First-principles data

[PBEsol on r²SCAN+rVV10 geometries] free-standing HfO2 slab (parent phase: tetragonal P42/nmc, orientation: (100), cation layers: 8), 3 adsorbed H2O per face per 37 Å² surface unit cell, indices based on a 3.6 × 3.6 × 5.2 Å unit cell (remark: not checked against measurements): bulk energy of the parent phase with respect to monoclinic P21/c bulk = 134.8 meV per cation
[PBEsol on r²SCAN+rVV10 geometries] a free-standing (011) film of 8 cation layers cut from polar orthorhombic (Pca21) ZrO2, polar axis c, with 3 HF taken up on each face per 38 Å² cell (remark: not checked against measurements): bulk energy of the parent phase with respect to monoclinic P21/c bulk = 52.3 meV per cation
[PBEsol on r²SCAN+rVV10 geometries] free-standing Hf0.5Zr0.5O2 slab (parent phase: tetragonal P42/nmc, orientation: (101), cation layers: 8), indexed with a = 3.6 Å, b = 3.6 Å, c = 5.2 Å, Hf and Zr on alternating planes, each surface with 4 × (2 F in place of one O) per 45 Å² (remark: not checked against measurements): bulk energy of the parent phase with respect to monoclinic P21/c bulk = 106.6 meV per cation